First-principles data

Task: estimate the DFT-HSE06 result for triclinic Cu2NiTi3(PO4)6 (space group P1, no. 1).
Answer: computed E_g^dir 2.66 eV

Q: What does r2SCAN+U give for tetragonal MnCrSnO6 (space group P4_2nm, no. 102)?
A: The computed E_g^dir is 0.97 eV and the computed band gap in the presence of spin-orbit coupling is 0.89 eV.